DFT results

La2Al3LuO9 (lanthanum aluminum lutetium oxide) (P3m1) by hybrid DFT (HSE06) => calculated energy gap 3.92 eV
Br9C7N (Fdd2) by M11 => calculated energy gap 8.59 eV
CaZrN2 (calcium zirconium nitride) (R-3m) by DFT (PBEsol) => calculated energy gap 0.36 eV
CsAgS3 (C2/c) by hybrid DFT (HSE06) => calculated energy gap 2.47 eV
antiperovskite HLi3Se, (111) plane strained biaxially by +0.5% by hybrid DFT (HSE06) => calculated energy gap 4.47 eV
NiCuH6 (nickel copper hydride) (R-3) by PBEsol+DMFT => calculated energy gap 0.00 eV
Zr2MnZn intermetallic (P4/mmm), at 2.5 gigapascals by r2SCAN+rVV10 => calculated energy gap 0.00 eV
In5GaAlN7 (R3m), -1.5% uniaxial strain along [0001] by hybrid DFT (HSE06) => calculated energy gap 1.73 eV
orthorhombic LaO4Ta, -1.5% [100] uniaxial strain by hybrid DFT (HSE06) => calculated energy gap 5.06 eV
MnFe2Pt intermetallic (I-4m2), lattice fixed to that of MoFe2Pt by HSEsol => calculated energy gap 0.00 eV
TiIr2 (Cmcm) by DFT (PBEsol) => calculated energy gap 0.00 eV
AgK5O2Se (P4/mmm), +2% [001] uniaxial strain by hybrid DFT (HSE06) => calculated energy gap 2.74 eV